[DFT (r2SCAN)] Sr2YOsO6 (P21/c): me*[010] = 0.58 m₀, electron mass parallel to the a-axis = 0.70 m₀